DFT results

When La2AgAlTe5 (Cmc21, orthorhombic) is calculated with r²SCAN+rVV10, the number of 4d electrons per silver atom in filled states is 9.9, the mean energy of the filled silver 4d states measured from the valence band edge is -3.66 eV, the number of 5d electrons per lanthanum atom in filled states is 1.9, the number of 4f electrons per lanthanum atom in filled states is 0.2, the mean energy of the filled lanthanum 4f states measured from the valence band edge is -1.38 eV and the number of 3p electrons per aluminum atom in filled states is 1.9.